Calculated properties

HSE06 predicts that a thin film exposing the (010) face of CdNiF4 (cadmium nickel fluoride) (~10 Å thick ({110} of the parent tetragonal lattice), outermost F replaced by Br) has an ionization potential (IP) of 6.19 eV.

PBEsol gives the (101) surface of Zn2SiO4 in I-42m (12.1 Å film) an ionization potential (IP) of 7.21 eV.

v2-sregTM predicts that the (101) face of tetragonal BaPbCl4 (barium lead chloride) in P4/mmm, #123 (thickness t = 4.1 Å) has an ionization potential (IP) of 7.02 eV.

HSE06 gives the (100) face of orthorhombic Cs2PdS2 (cesium palladium sulfide) in Cmc21, #36 (thickness t = 3.7 Å) an ionization potential (IP) of 3.93 eV.

PBEsol gives a thin film exposing the (010) face of calcium zirconate (thickness ≈ 10 Å, indices referred to the ordered cell, Sr substituted for the outermost Ca) an ionization potential (IP) of 2.56 eV.

r2SCAN+D3(BJ)-ATM predicts that monoclinic Sr2ZnNBi(010) in P21/m, #11 (thickness t = 6.3 Å) (remark: doubtful) has an ionization potential (IP) of 3.65 eV.

HSE06 gives the (100) face of tetragonal NaMg2AlSe4 (sodium magnesium aluminum selenide) in I-42m, #121 (thickness t = 12.6 Å) an ionization potential (IP) of 6.28 eV.

PBEsol predicts that Se substituting for Br (site 2 of 3) in a sheet of AuAlClBr3 (1 in 18) (remark: doubtful) has an ionization potential (IP) of 6.44 eV.

HSEsol gives monoclinic Sr5N2Se2(100) in C2/m, #12 (thickness t = 11.5 Å) an ionization potential (IP) of 3.82 eV.

HISS+SOC gives a two-dimensional (2D) nanosheet of orthorhombic GaSBr in Pmn21, #31 (3 ML) an ionization potential (IP) of 7.79 eV.

BLYP+D3 predicts that orthorhombic ordered CdS0.5Te0.5(100) in Pmn21, #31 (thickness t = 8.7 Å) has an ionization potential (IP) of 5.29 eV.

PBEsol+D3(BJ) predicts that the (001) face of tetragonal K2MgH4 (potassium magnesium hydride) in I4/mmm, #139 (thickness t = 6.7 Å) has an ionization potential (IP) of 3.41 eV.